Calculated properties

r2SCAN+rVV10 run on 6.3 O per nm² adsorbed on Ge(100)-(2×1) with both atoms of every dimer singly capped by H, reaction O(g) → O(surface), 1.28 nm² supercell (remark: this method missed its lab check on metals; a rebuilt layer, which a real surface needn't reach) finished: mean ΔE_rxn from zero up to this coverage = -5.54 eV
rev-vdW-DF2//r2SCAN+rVV10 run on F-terminated α-cristobalite SiO2(101) surface (4.9 F/nm²) after replacement of 1.8 O atoms per nm² with 2 F each, reaction O(surface) + 2 HF(g) → 2 F(surface) + H2O(g), 1.63 nm² supercell (remark: not checked against measurements) finished: mean ΔE_rxn from zero up to this coverage = -0.76 eV, coverage-averaged reaction energy, 1.2 nm⁻² → this coverage = -0.79 eV
RPBE//r2SCAN+rVV10 run on initially adsorbate-free monoclinic ZrO2(-111) after uptake of 10.5 HBr per nm², reaction HBr(g) → HBr(surface, split or whole), 1.33 nm² supercell (remark: not checked against measurements; a rebuilt layer, which a real surface needn't reach) finished: mean ΔE_rxn from zero up to this coverage = -0.27 eV, coverage-averaged reaction energy, 6.8 nm⁻² → this coverage = 0.23 eV
r2SCAN+rVV10 run on Au(100) slab, initially bare, with Cl surface coverage of 0.7 atoms per square nanometre, reaction Cl(g) → Cl(surface), 1.34 nm² supercell (remark: this method missed its lab check) finished: mean ΔE_rxn from zero up to this coverage = -2.88 eV
HSE06//r2SCAN+rVV10 run on initially bare Si(111), with adatoms and rest atoms (2×2), after adsorbing 15.6 Cl per nm², reaction HCl(g) → Cl(surface) + 1/2 H2(g), 1.53 nm² cell (remark: r2SCAN+rVV10 missed its lab check on metals; a rebuilt layer, which a real surface needn't reach) finished: mean ΔE_rxn from zero up to this coverage = -0.87 eV
RPBE//r2SCAN+rVV10 run on β-Si3N4(10-10) with 4.5 NH2 and 4.5 NH per nm², after F-for-NH2 exchange at 1.5 per nm², reaction NH2(surface) + HF(g) → F(surface) + NH3(g), 1.32 nm² supercell (remark: not checked against measurements) finished: mean ΔE_rxn from zero up to this coverage = -1.20 eV, coverage-averaged reaction energy, 0.8 nm⁻² → this coverage = -1.20 eV
HSE06//r2SCAN+rVV10 run on initially bare (10-10) surface of GaN after replacing 2.0 N per nm² with 3 F each, reaction N(surface) + 3 HF(g) → 3 F(surface) + NH3(g), 0.99 nm² supercell (remark: not checked against measurements) finished: mean ΔE_rxn from zero up to this coverage = -3.60 eV, coverage-averaged reaction energy, 1.0 nm⁻² → this coverage = -3.22 eV
r2SCAN+rVV10 run on W(110) slab, initially bare, with Br surface coverage of 3.5 atoms per square nanometre, reaction Br(g) → Br(surface), 0.85 nm² supercell (remark: this method missed its lab check) finished: mean ΔE_rxn from zero up to this coverage = -4.06 eV